First-principles data

TlSbP2Se6 (space group P21) by r²SCAN+rVV10 => binding energy E_B of the indirect exciton screened by both electronic and ionic polarisation 0.0419 eV, phonon-screened binding energy E_b of the lowest-energy exciton 0.0419 eV, radius of the lowest excitonic state with phonon screening 11.0 Å, ħω_ph at 90% of cumulative ionic screening 27 meV, relative lowering of the ground-state exciton binding energy by lattice polarization 50 %, direct exciton binding energy relative to the highest polar optical phonon energy 1.87
CsTl3I4 (space group Cmmm) by r²SCAN+rVV10 => binding energy E_B of the indirect exciton screened by both electronic and ionic polarisation 0.0691 eV, phonon-screened binding energy E_b of the lowest-energy exciton 0.0691 eV, radius of the lowest excitonic state with phonon screening 12.5 Å, ħω_ph at 90% of cumulative ionic screening 12 meV, relative lowering of the ground-state exciton binding energy by lattice polarization 48 %, direct exciton binding energy relative to the highest polar optical phonon energy 5.79
BaPbBr2F2 (space group P4mm) by r²SCAN+rVV10 => binding energy E_B of the indirect exciton screened by both electronic and ionic polarisation 0.0868 eV, phonon-screened binding energy E_b of the lowest-energy exciton 0.0868 eV, radius of the lowest excitonic state with phonon screening 7.0 Å, relative lowering of the ground-state exciton binding energy by lattice polarization 70 %, ħω_ph at 90% of cumulative ionic screening 39 meV